Simulation summary

Compound  Case  Method  Remark  Log10 of the rate constant of the forward reaction in s⁻¹ (250 °C)
amorphous Al2O3 film surface with an areal OH density of 7.2/nm²  reaction C4H7O2* + H* → C3H8 + CO2* at a full inhibitor layer of butanoic acid (bound by nPrCOOH + OH* → C4H7O2* + H2O; 4.5 per nm²), 1.11 nm² cell  transition-state theory on optB88-vdW//r2SCAN+rVV10  r2SCAN+rVV10 missed its lab check on layers' densities and losses; one patch of a glass that a learned potential made; the slab has a lower form; with estimated vibrations  -9.4